First-principles data

| Formula | System | Functional | Remark | Result |
|---|---|---|---|---|
| Ir(111) (clean surface) | C atom (bonded to 3 H and C; one of 9 alike) of intact adsorbed Ta(NtBu)(NEt2)3, 0.63 nm⁻² coverage | r²SCAN ΔSCF on r²SCAN+rVV10 geometries | not checked against measurements | initial-state part of the C 1s shift (relative to C bonded to 3 H and C in gaseous Ta(NtBu)(NEt2)3, a mean over 9 such atoms, after adding the adsorbate-free surface's work function) 2.00 eV |
| anatase TiO₂(001) hydroxylated to 4.7 terminal OH groups/nm² | C atom (bonded to 2 O and C) of intact adsorbed EtCOOH, 0.78 nm⁻² coverage | r²SCAN ΔSCF on r²SCAN+rVV10 geometries | not checked against measurements; the real surface's full reconstruction is left out | initial-state part of the C 1s shift (relative to C bonded to 2 O and C in gaseous EtCOOH) 1.46 eV |
| clean (110) surface of In₀.₅Ga₀.₅As | C atom (bonded to H and 2 C; one of 3 alike) of intact adsorbed pyridine, 0.69 nm⁻² coverage | r²SCAN ΔSCF on r²SCAN+rVV10 geometries | not checked against measurements; the alloy is an ordered stand-in | initial-state part of the C 1s shift (relative to C bonded to H and 2 C in gaseous pyridine, a mean over 3 such atoms) 1.35 eV |